Calculated properties

At the DFT (r2SCAN) level, FeTe (P63/mmc) (on the lattice of PdTe) shows a magnetization M of 1.62 Bohr magnetons per atom.